Computed values

| Formula | Space group | Method | Bulk modulus [GPa] |
|---|---|---|---|
| Pb3MgSe4 | R-3m | DFT-PBEsol | 56 |